LuBeF5 (space group Pnma) / r²SCAN / density 3.77 g/cm³ / cohesive energy 5.75 eV/atom
defect chalcopyrite HgAl₂S₄ / r²SCAN+rVV10 / formation energy -0.99 eV per atom
NaAgTe (space group P4/nmm) / r²SCAN+rVV10 / density 5.72 g/cm³ / energy above competing phases -33 meV/atom / cohesive energy 2.91 eV/atom
CsKMg2F6 (space group Fm-3m) / r²SCAN / formation energy -3.50 eV per atom
antiperovskite Ti₃InN / r²SCAN / volume 14.8 Å³ per atom
In₃AsSe₂S (space group Cm, #8) / a calculation of effective masses (r²SCAN on HSE06+D3's structure, without spin-orbit coupling) / mean hole mass 0.48 mₑ / density-of-states mass of the electrons 0.15 mₑ / electron mass in the lightest direction 0.11 mₑ / electron mass in the heaviest direction 0.22 mₑ / electrons' distance to the next band at their edge 1.32 eV / density-of-states mass of the holes 1.27 mₑ
Sc-Cu-Be compound ScCuBe₄ (space group P6₂22, #180) / r²SCAN / density 3.63 g/cm³ / energy above competing phases 6 meV/atom / cohesive energy 4.07 eV/atom / states at Fermi level 0.31 per eV per atom
Li-Cd-In compound Li₂Cd₂In (space group R3̄m, #166) / r²SCAN / share of sunlight that a flat surface absorbs 32 % / plasmonic quality −ε1/ε2 at 250 nm 2.33 / reflectance at 250 nm 75 % / transmittance of daylight through a film 10 nm thick 18 %
LiBa2AgAs2 (space group P-6m2) / r²SCAN+rVV10 / density 5.50 g/cm³ / energy above competing phases 1 meV/atom / cohesive energy 3.63 eV/atom
Sr-Mg-Hg compound SrMgHg₂ (space group Fm3̄m, #225) / r²SCAN / width of the hyperbolic range of photon energy 0.00 eV / chroma C* 14 / lightness L* 92 / redness a* -3 / yellowness b* 14 / least plasma energy over polarisations 6.46 eV
Na2TeO3 (space group Cc) / r²SCAN / largest coupling of a longitudinal thickness vibration 16.2 % / largest longitudinal piezoelectric strain coefficient 15.2 pC/N / largest longitudinal piezoelectric stress coefficient 0.93 C/m² / largest transverse coefficient e31,f of a clamped film 0.55 C/m² / largest longitudinal piezoelectric voltage coefficient 206.2 mV m/N / largest harvesting figure e31,f²/ε 4.1 GPa
Cs₂KSc₃Hf₂S₁₀ (space group Cm, #8) / r²SCAN+rVV10 / lowest optical vibration at Γ 44 cm⁻¹ / highest vibration at Γ, with the longitudinal shift 370 cm⁻¹
tin antimonide SnSb (space group P3̄m1, #164) / r²SCAN+rVV10 / share of sunlight that a flat surface absorbs 14 % / plasmonic quality −ε1/ε2 at 633 nm 1.77 / reflectance at 633 nm 86 % / transmittance of daylight through a film 10 nm thick 14 % / contrast of the reflectance between polarisations at 633 nm 0 points / mean ε2 of the transitions between bands from 800 to 2500 nm 123.9
BaTe₂O₅ (space group P2/c, #13) / r²SCAN / volume 17.8 Å³ per atom
Hg₃Se₂Cl₂ (space group P4̄m2, #115) / r²SCAN+rVV10 / hole mass in the heaviest direction 12.47 mₑ / holes' distance to the next band at their edge 0.00 eV / electrons' least distance to the next band, among the states near their edge 2.54 eV / holes' least distance to the next band, among the states near their edge 0.00 eV / mean electron mass within the layers 0.05 mₑ
Tl3AsTe3 (space group R3m) / r²SCAN+rVV10 / formation energy -0.14 eV per atom